* HfNBr (hafnium nitride bromide) in R3̄m, same cell size and shape as HfNCl: PBE+D3(BJ) (remark: without LO-TO splitting) top optical phonon 630 cm⁻¹